Calculated properties

Compound & Symmetry & Case & Theory & Remark & Result & measured \\
\hline
Mg$_4$Zn$_2$S$_4$TeSe & Cm, No. 8 & +4.5% [001]/[010] shear strain & M06-HF & - & calculated E$_g$ (direct) 7.823 eV & - \\
Ti4WRu3 & P4/mmm & on the lattice of Ti4WCo3 & vdW-DF3-opt2 & doubtful & density of states within about 0.2 eV of the Fermi energy 0.560 states/eV per atom & - \\
IGZO & R3m, No. 160 & (11$\bar{2}$0) in-plane biaxial strain of -1% & hybrid DFT (HSE06) & - & calculated bandgap energy 3.00 eV & unstrained InGaZnO4 (phase not stated): band gap 3.4 eV \\
CsLi$_2$BiBr$_6$ & R$\bar{3}$, No. 148 & (10$\bar{1}$0) in-plane biaxial strain of +1% & DFT (r2SCAN) & - & energy relative to the unstrained structure 0.554 meV/atom; average in-plane stress (tensile positive) 0.234 GPa & - \\